{"formula": "amorphous InGaZnO4 (cooled at 270 K/ps)", "case": "Ga atom (bonded to 4 O at 1.81 to 1.86 Å), defect-free, quenched sample 3", "xc": "r2SCAN with semicore states", "remark": "such values missed their lab check; a learned potential made the glass", "quadrupole coupling C_Q of ⁷¹Ga [MHz]": -9.5}